{"compound": "clean TiN(100) versus NH2/NH-terminated amorphous Si3N4 (4.3 and 4.3 nm⁻², respectively)", "system": "initial uptake of (1-ethyl-1,4-cyclohexadiene)(ethylbenzene)ruthenium after the inhibitor butanal (100 Pa; a full layer wherever it stays), p_precursor = 10 Pa", "method": "transition-state theory on optB88-vdW//r2SCAN+rVV10 (no better than guessing on published processes)", "remark": "r2SCAN+rVV10 missed its lab check on sticking probabilities; first steps on ideal surfaces, not a film's selectivity; one patch of a glass that a learned potential made; the limits are for a further step that takes 1 s or no time; the slab has a lower form; this approach missed its lab check on selectivity; uptake on Si3N4 is rough; uptake on TiN(100) may be too low", "lower limit of log10 of the uptake rate on TiN(100) over that on Si3N4 (150 °C)": -45.4, "lower limit of log10 of the uptake rate on TiN(100) over that on Si3N4 (250 °C)": -36.5, "lower limit of log10 of the uptake rate on TiN(100) over that on Si3N4 (350 °C)": -30.4, "upper limit of log10 of the uptake rate on TiN(100) over that on Si3N4 (150 °C)": -38.8, "upper limit of log10 of the uptake rate on TiN(100) over that on Si3N4 (250 °C)": -32.7, "upper limit of log10 of the uptake rate on TiN(100) over that on Si3N4 (350 °C)": -28.3}